At the r2SCAN ΔSCF on r2SCAN+rVV10 geometries level, a surface Zr atom (bonded to 6 O, and to O of the adsorbate; 1.5 Å below the adsorbate-free surface's top heavy atom) beside intact adsorbed EtCOOH on hydroxylated monoclinic ZrO2(-111), with 4.5 bridging OH per nm² (coverage 0.75 per nm²) (remark: its lab check passed, but had no case like this; at best metastable, as a reacted form is lower; a bond of the surface opens; less sure for a transition metal in a compound) shows a core-level Zr 3d5/2 binding-energy shift (relative to the substrate's own line) of 0.10 eV, an initial-state part of the Zr 3d5/2 shift (relative to the substrate's own line) of 0.01 eV and a final-state (screening) part of the Zr 3d5/2 shift (relative to the substrate's own line) of 0.09 eV.